crystal; case; functional; remark; result
gas-phase reaction PEt3 + NH3 → PEt2(NH2) + C2H6; -; CCSD(T)//PBE0-D3(BJ); not checked against measurements; reaction enthalpy at 298 K -17.4 kJ/mol
gas-phase reaction Ta(NMe2)5 + H2S → Ta(NMe2)4(SH) + HNMe2; -; ωB97M(2)//PBE0-D3(BJ); not checked against measurements; reaction enthalpy at 298 K -41.9 kJ/mol
gas-phase reaction AlH2(CH3) → AlH + CH4; -; ωB97M(2)//PBE0-D3(BJ); not checked against measurements; reaction enthalpy at 298 K 107.8 kJ/mol
gas-phase reaction Ca(NEt2)2 → CaH(NEt2) + EtN=CHMe; -; ωB97M-V//PBE0-D3(BJ); not checked against measurements; "reaction enthalpy at 298 K 152.7 kJ/mol; Gibbs energy of reaction at 298 K and 1 bar 95 kJ/mol; Gibbs energy of reaction at 500 K and 1 bar 53 kJ/mol; Gibbs energy of reaction at 700 K and 1 bar 10 kJ/mol"
the gas-phase reaction CH3N(CH3)CHCH2 → CH3N(CH2)CHCH2 + H; -; r²SCAN-D4//PBE0-D3(BJ); not checked against measurements; reaction enthalpy at 298 K 356.3 kJ/mol
the gas-phase oxidative addition IrH(CO)3 + NH3 → IrH2(NH2)(CO)3; -; r²SCAN-D4//ωB97X-D3(BJ); the same calculation in ωB97M-V missed its lab check on transition metals' reaction enthalpies; reaction enthalpy at 298 K 16.9 kJ/mol
gas-phase reaction AlCpCl2 → AlCl2 + Cp; -; ωB97M(2)//PBE0-D3(BJ); not checked against measurements; reaction enthalpy at 298 K 342.3 kJ/mol
gas-phase abstraction Si(CH3)3(N(CH3)2) + OH → Si(CH3)3(N(CH2)(CH3)) + H2O; -; PBE0-D3(BJ)//ωB97X-D3(BJ); -; reaction enthalpy at 298 K -113.5 kJ/mol
gas-phase ligand exchange Ni(acac)2 + AlCl3 → Ni(acac)Cl + Al(acac)Cl2; acac: acetylacetonate; PW6B95-D3(BJ)//ωB97X-D3(BJ); "not checked against measurements; a ground state's spin is unsure"; reaction enthalpy at 298 K -111.0 kJ/mol
gas-phase conversion of AlH(CH3)2 to Al(NH2NH)(CH3)2 via protonolysis by N2H4 with release of H2; -; ωB97M-V//ωB97X-D3(BJ); -; "reaction enthalpy at 298 K -88.6 kJ/mol; Gibbs energy of reaction at 100 °C and 1 bar -70.7 kJ/mol; Gibbs energy of reaction at 200 °C and 1 bar -66.7 kJ/mol; Gibbs energy of reaction at 300 °C and 1 bar -63.2 kJ/mol; Gibbs energy of reaction at 400 °C and 1 bar -60.0 kJ/mol"
gas-phase reaction SiH3CH2CHCH2 → CH3CHCH2 + SiH2; -; r²SCAN+rVV10//PBE0-D3(BJ); not checked against measurements; reaction enthalpy at 298 K 244.2 kJ/mol
gas-phase reaction IrF3 + SiH4 → IrHF2 + SiH3F; -; PBE0-D3(BJ); not checked against measurements; "reaction enthalpy at 298 K -211.5 kJ/mol; reaction entropy at 298 K and 1 bar 7 J/(mol K)"
gas-phase reaction SiCl3F → SiCl2F + Cl; -; RPBE//PBE0-D3(BJ); -; reaction enthalpy at 298 K 419.4 kJ/mol
gas-phase ligand exchange Ti(N(CH3)2)4 + Al(CH3)3 → Ti(N(CH3)2)3(CH3) + Al(N(CH3)2)(CH3)2; -; PBE0-D3(BJ)//ωB97X-D3(BJ); not checked against measurements; reaction enthalpy at 298 K 8.8 kJ/mol
gas-phase reaction Y(Me-amd)3 + H2O → Y(OH)(Me-amd)2 + HMe-amd; Me-amd: N,N'-dimethylacetamidinato; PBE0-D3(BJ); not checked against measurements; "reaction enthalpy at 298 K 16.2 kJ/mol; reaction entropy at 298 K and 1 bar 31 J/(mol K)"
gas-phase conversion of MoO2Cl2 to MoO2(CH3O)Cl via protonolysis by CH3OH with release of HCl; -; PW6B95-D3(BJ)//ωB97X-D3(BJ); the same calculation in ωB97M-V missed its lab check on transition metals' reaction enthalpies; reaction enthalpy at 298 K 5.6 kJ/mol
gas-phase reaction Al(N(CH3)2)2(hfac) → Al(CH3NCH2)(hfac) + HN(CH3)2; hfac: hexafluoroacetylacetonate; optB88-vdW//PBE0-D3(BJ); not checked against measurements; reaction enthalpy at 298 K 283.2 kJ/mol
gas-phase reaction WOCl2 → WOCl + Cl; -; PBE0-D3(BJ); a ground state's spin is unsure; "reaction enthalpy at 298 K 449.0 kJ/mol; reaction entropy at 298 K and 1 bar 132 J/(mol K)"
the gas-phase reaction GeBr4 + H2S → GeBr3(SH) + HBr; -; CCSD(T)//PBE0-D3(BJ); not checked against measurements; reaction enthalpy at 298 K 22.7 kJ/mol
gas-phase reaction SiF3I → SiF3 + I; -; optB88-vdW//PBE0-D3(BJ); -; reaction enthalpy at 298 K 307.6 kJ/mol
gas-phase reaction Ir(acac)3 → Ir(acac)2 + acac; acac: acetylacetonate; r²SCAN+rVV10//PBE0-D3(BJ); not checked against measurements; reaction enthalpy at 298 K 315.6 kJ/mol
the gas-phase reaction Al(CH3CH(CH2)CH3)2I → Al(CH3CH(CH2)CH3)2 + I; -; ωB97M-V//PBE0-D3(BJ); not checked against measurements; reaction enthalpy at 298 K 367.3 kJ/mol
the gas-phase ligand exchange CuCl + Zn(C2H5)2 → Cu(C2H5) + Zn(C2H5)Cl; -; PBE0-D3(BJ)//ωB97X-D3(BJ); not checked against measurements; reaction enthalpy at 298 K -23.8 kJ/mol
gas-phase reaction Al(CH3)I2 → AlI + CH3I; -; ωB97M-V//PBE0-D3(BJ); not checked against measurements; reaction enthalpy at 298 K 251.8 kJ/mol
gas-phase abstraction Al(CH3CH(CH3)O)(CH3)2 + CH3 → Al(CH3CH(CH2)O)(CH3)2 + CH4; -; PBE0-D3(BJ)//ωB97X-D3(BJ); -; reaction enthalpy at 298 K -12.0 kJ/mol
gas-phase reaction BMe2(NHEt) → BMe2(NH2) + C2H4; -; CCSD(T)//PBE0-D3(BJ); not checked against measurements; reaction enthalpy at 298 K 66.6 kJ/mol
gas-phase reaction MoOCl4 + Si(OCH3)(OSiH3)3 → MoO(OSi(OSiH3)3)Cl3 + CH3Cl; "second reactant: a molecular model of a methoxy group; surface modeled: silica"; ωB97M-V//ωB97X-D3(BJ); "not checked against measurements; the new group bends back onto the metal, which a surface may not allow"; "reaction enthalpy at 298 K -65.7 kJ/mol; Gibbs energy of reaction at 100 °C and 1 bar -47.3 kJ/mol; Gibbs energy of reaction at 200 °C and 1 bar -43.6 kJ/mol; Gibbs energy of reaction at 300 °C and 1 bar -40.1 kJ/mol; Gibbs energy of reaction at 400 °C and 1 bar -36.8 kJ/mol"
gas-phase reaction BiH2Et → BiH3 + C2H4; -; ωB97M(2)//PBE0-D3(BJ); not checked against measurements; reaction enthalpy at 298 K 102.6 kJ/mol
gas-phase reaction Hf(CH3O)3Cp + B(OH)(OSiH3)2 → Hf(OB(OSiH3)2)(CH3O)3 + CpH; "second reactant: a molecular model of boron's hydroxyl; surface modeled: silica"; PW6B95-D3(BJ)//ωB97X-D3(BJ); not checked against measurements; reaction enthalpy at 298 K 1.6 kJ/mol
gas-phase reaction ZnH(tBu) → Zn + isobutane; -; r²SCAN-D4//PBE0-D3(BJ); not checked against measurements; reaction enthalpy at 298 K -42.2 kJ/mol
gas-phase reaction Ru(dmbd)(CO)3 → Ru(dmbd)(CO)2 + CO; dmbd: 2,3-dimethylbutadiene; ωB97M-V//PBE0-D3(BJ); this method missed its lab check; reaction enthalpy at 298 K 163.2 kJ/mol
gas-phase reaction ZrCl3(NEt2) → ZrCl3(NHEt) + C2H4; -; CCSD(T)//PBE0-D3(BJ); not checked against measurements; reaction enthalpy at 298 K 84.0 kJ/mol